Computed values

With HSE06 on r2SCAN geometries, we obtain for an ordered alloy formed by replacing 1 out of every 16 Si atoms with Bi in Si in Fd-3m (neutral Si15Bi cell of symmetry F-43m, in tension along [111], other stresses relaxed) (remark: on a coarse k-mesh that may miss the band edges) a bandgap between the highest occupied and lowest unoccupied states at the maximum of the r2SCAN stress–strain curve (zero if the guest species contributes free carriers) of 0.00 eV.
With r2SCAN, we obtain for hexagonal AlN in P6_3mc (wurtzite structure, under a constant hydrostatic pressure of 8 GPa, in tension along [2-1-10], other stresses relaxed, stress and strain counted from the hydrostatic state) (remark: on a k-mesh that may miss the band edges) a calculated band-gap energy at 12.5% tensile elongation of 4.30 eV, a calculated band-gap energy at 13.8% tensile elongation of 4.21 eV, a calculated band-gap energy at 14.4% tensile elongation of 4.15 eV and a calculated band-gap energy at 14.7% tensile elongation of 4.08 eV.